Calculated properties

1. a-SiC:H (42 at.% H, Si₄₀C₄₄H₆₀), reaction Si-C + H2 → Si-H + H-C of one molecule with one Si-C bond, minimum encountered when sampling such bonds: PBE0-D3(BJ) on r²SCAN+rVV10 geometries (remark: the same calculation in r2SCAN+rVV10 missed its lab check on reaction energies; the glass is a bond-switching model) reaction energy (from the free gas and the empty glass, negative if favourable) -0.91 eV
2. the reaction HCN* → CN* + H* on Si-terminated tetragonal MoSi2(112): rev-vdW-DF2 (remark: not checked against measurements; the surface itself rearranges) reaction energy (each species adsorbed separately) 0.24 eV
3. bare (0001) face of ruthenium, reaction Ru(tmm)(CO)3 → Ru(tmm)(CO)2* + CO* (Ru(tmm)(CO)3 = tricarbonyl(trimethylenemethane)ruthenium) at a full inhibitor layer of 1,2,4-triazole (bound by triazole → C2H3N3*; 3.8 per nm²), A = 1.57 nm² per cell: rev-vdW-DF2//r²SCAN+rVV10 (remark: not checked against measurements; the inhibitors move aside, over an unknown barrier) reaction energy (from the separated reactants to the adsorbed products) -0.88 eV
4. SiClF(ads) → SiF(ads) + Cl(ads) on Ti₅Si₃(0001) with mixed Si/Ti termination: optB88-vdW//rev-vdW-DF2 (remark: not checked against measurements; the program warned about an electronic state) reaction energy (each species adsorbed separately) -0.83 eV
5. O atom transfer from adsorbed MoOI₄ to the Si-terminated Mo₃Si(110) surface, leaving MoI₄*: r²SCAN+rVV10//rev-vdW-DF2 (remark: this method puts whole depositions too far uphill) reaction energy (each species adsorbed separately) -0.24 eV
6. reaction Rh(acac)(cod)* → Rh(cyclo[CH2CH2CHCHCH2CHCHCH])(acac)* + H* on Rh(111), acac: acetylacetonate, cod: 1,5-cyclooctadiene: RPBE//rev-vdW-DF2 (remark: this method puts whole depositions too far uphill) reaction energy (each species adsorbed separately) 0.23 eV
7. otherwise clean Ge(001)-(2×1) with a Si top layer, reaction Cl* + H* → HCl(g) (recombinative desorption) at neighbouring atoms of two dimers in one row (Si-Cl and Si-H), A = 2.56 nm² per surface cell: RPBE//r²SCAN+rVV10 (remark: not checked against measurements; a state with two lone dangling bonds may have a lower, spin-polarized form) reaction energy (to the separated products) 1.99 eV, reaction energy (to the adsorbed products, before desorption) 1.95 eV, desorption energy of the gaseous product 0.04 eV
8. reaction CHC* → CH* + C* on Si-terminated TiSi(210) (axes b < c < a): rev-vdW-DF2 (remark: not checked against measurements; the surface itself rearranges) reaction energy (each species adsorbed separately) 0.58 eV
9. rutile SnO₂(110), hydroxylated with 4.7 terminal OH/nm² and 4.7 bridging OH/nm², reaction O-H* + O-GaMe2* → (O)2GaMe* + CH4 (later ligand exchange; following O-H* + GaMe3 → O-GaMe2* + CH4; the grafted Ga is bonded to one O and one OH of the surface), A = 1.29 nm² per surface cell: rev-vdW-DF2//r²SCAN+rVV10 (remark: not checked against measurements; other bonds change too; sensitive to the slab's thickness) reaction energy (to the separated products) 0.52 eV, reaction energy (to the adsorbed products, before desorption) 0.60 eV, desorption energy of the gaseous product -0.08 eV
10. reaction Ir(MeCp)(cod)* → Ir(cod)* + (MeCp)* on Ir(111), cod: 1,5-cyclooctadiene: optB88-vdW//rev-vdW-DF2 (remark: this method puts whole depositions too far uphill) reaction energy (each species adsorbed separately) -2.74 eV
11. the reaction SiF3N(CH3)2* → N(CH3)2* + SiF3* on Si-terminated NiSi2(111): RPBE//rev-vdW-DF2 (remark: not checked against measurements) reaction energy (each species adsorbed separately) -0.39 eV
12. breakdown of surface-bound Al(CH₃CH(CH₃)O)(C₂H₅) into Al(C₂H₅) and CH₃CH(CH₃)O adsorbates on the aluminum-terminated (110) face of γ-phase TiAl: rev-vdW-DF2 (remark: this method puts whole depositions too far uphill) reaction energy (each species adsorbed separately) 0.20 eV
13. reaction Ru(C6H6)(chd)* → Ru(chd)* + C6H6* on Al-terminated RuAl(100), chd: 1,3-cyclohexadiene: optB88-vdW//rev-vdW-DF2 (remark: this method puts whole depositions too far uphill) reaction energy (each species adsorbed separately) -2.53 eV
14. amorphous TiO2 with 4.1 OH per nm², reaction [C2H5O]* + Hf(NMe2)4 → NMe2* + [C2H5O]Hf(NMe2)3 (Hf(NMe2)4 = tetrakis(dimethylamido)hafnium) at a full inhibitor layer of ethanol (bound by EtOH + OH* → C2H5O* + H2O; 4.1 per nm²), less one molecule per cell,, 1.46 nm² cell: HSE06-D3(BJ)//r²SCAN+rVV10 (remark: not checked against measurements; in the adsorbed product the ligand only bridges to the surface; one patch of a glass that a learned potential made) reaction energy (from the separated reactants to the adsorbed products) -1.57 eV
15. OH-terminated amorphous Al₂O₃ (7.2 OH nm⁻²), reaction CoCp(CO)2 → Co(C5H5)(CO)* + CO (CoCp(CO)2 = dicarbonyl(cyclopentadienyl)cobalt), A = 1.11 nm² per cell: r²SCAN+rVV10 (remark: not checked against measurements; one patch of a glass that a learned potential made; the slab has a lower form) reaction energy (from the separated reactants to the adsorbed products) 0.49 eV, reaction energy (from the separated reactants to the separated products) 0.74 eV, desorption energy of the gaseous product 0.25 eV
16. Ti(NH₂)F₂(ads) → Ti(NH)F₂(ads) + H(ads) on TiN(100) with mixed N/Ti termination: rev-vdW-DF2 (remark: this method puts whole depositions too far uphill) reaction energy (each species adsorbed separately) 0.46 eV